{"compound": "Pu2CeO4", "space_group": "Fd-3m, No. 227", "method": "r²SCAN+U", "calculated energy gap including spin-orbit interaction [eV]": 0.00}
{"compound": "MgInSn", "space_group": "I4mm", "method": "r2SCAN", "calculated energy gap including spin-orbit interaction [eV]": 0.00}
{"compound": "IrRh2Co", "space_group": "Cm, No. 8", "method": "r2SCAN", "calculated energy gap including spin-orbit interaction [eV]": 0.00}
{"compound": "Ca2YW2O12As", "space_group": "I4_1/a, No. 88", "method": "HSE06", "calculated energy gap including spin-orbit interaction [eV]": 5.45}
{"compound": "Pt3P2", "space_group": "C2/c", "method": "HSE06", "calculated energy gap including spin-orbit interaction [eV]": 0.00}
{"compound": "Ni2Ac2Br", "space_group": "R-3m, No. 166", "method": "r²SCAN+rVV10", "calculated energy gap including spin-orbit interaction [eV]": 0.00}
{"compound": "Ag3TeS4", "space_group": "I-42m, No. 121", "method": "r²SCAN+rVV10", "calculated energy gap including spin-orbit interaction [eV]": 0.00}
{"compound": "PaGeS4", "space_group": "I4_1/amd, No. 141", "method": "HSE06", "calculated energy gap including spin-orbit interaction [eV]": 0.00}
{"compound": "Cu3TlNa4F12", "space_group": "Im-3, No. 204", "method": "r²SCAN+U", "calculated energy gap including spin-orbit interaction [eV]": 0.00}
{"compound": "SnMgLa", "space_group": "Pnma, No. 62", "method": "r2SCAN", "calculated energy gap including spin-orbit interaction [eV]": 0.00}
{"compound": "As4Te3", "space_group": "R-3m, No. 166", "method": "HSE06", "calculated energy gap including spin-orbit interaction [eV]": 0.00}
{"compound": "Pt2YCe", "space_group": "Amm2, No. 38", "method": "r2SCAN", "calculated energy gap including spin-orbit interaction [eV]": 0.00}